Calculations on orthorhombic Ag2GeTe3 in Cmc21 with PET-OMat-S (machine-learned potential) yield a B0 of 39 GPa. With BLYP, we obtain for the (001) facet of orthorhombic calcium thiosilicate in Fddd (thickness t = 11.2 Å) an ionization potential (IP) of 5.6 eV.